Q: What does PBE0-D3(BJ) give for the gas-phase reaction Sr(OAc)2 → Sr(OAc) + OAc?
A: The reactant Sr-O distance to the leaving group is 2.422 Å, the summed Wiberg-Mayer bond order to the departing ligand is 0.27, the sum of Bader atomic charges over the leaving ligand in the reactant is -0.85 e and the De to unrelaxed fragments is 536 kJ mol⁻¹.